1. triclinic CsRbPtGe$_2$ (P$\bar{1}$): r2SCAN+rVV10 volumetric mass density 6.07 g cm⁻³, decomposition energy ΔE$_d$ (compound minus competing phases) 105 meV per atom, cohesive energy 3.45 eV/atom, density of states at the Fermi level 0.55 per eV per atom
2. MgNi8Zn11Ge4 (Cm): r2SCAN+rVV10 volumetric mass density 7.99 g cm⁻³, decomposition energy ΔE$_d$ (compound minus competing phases) 72 meV per atom, cohesive energy 3.34 eV/atom, density of states at the Fermi level 0.29 per eV per atom
3. AlSi2C2N (P3m1): DFT (r2SCAN) volumetric mass density 3.23 g cm⁻³, decomposition energy ΔE$_d$ (compound minus competing phases) 41 meV per atom, cohesive energy 6.19 eV/atom
4. KAlO2 (Pna21): DFT (r2SCAN) volumetric mass density 2.80 g cm⁻³, decomposition energy ΔE$_d$ (compound minus competing phases) 7 meV per atom, cohesive energy 5.33 eV/atom
5. orthorhombic Rb$_2$PtP$_2$ (Cmcm): r2SCAN+rVV10 volumetric mass density 5.05 g cm⁻³, decomposition energy ΔE$_d$ (compound minus competing phases) -4 meV per atom, cohesive energy 3.61 eV/atom
6. tetragonal CsLaPd$_4$Si$_4$ (P4/mmm): DFT (r2SCAN) volumetric mass density 6.08 g cm⁻³, decomposition energy ΔE$_d$ (compound minus competing phases) 108 meV per atom, cohesive energy 4.58 eV/atom, density of states at the Fermi level 0.66 per eV per atom
7. hexagonal TiNb$_{13}$ReB$_{30}$ (P$\bar{6}$m2): DFT (r2SCAN) volumetric mass density 7.13 g cm⁻³, decomposition energy ΔE$_d$ (compound minus competing phases) 48 meV per atom, cohesive energy 6.97 eV/atom, density of states at the Fermi level 0.34 per eV per atom
8. monoclinic NdSm$_2$Ta$_3$O$_{12}$ (P2$_1$/c): DFT (r2SCAN) volumetric mass density 8.35 g cm⁻³, decomposition energy ΔE$_d$ (compound minus competing phases) 17 meV per atom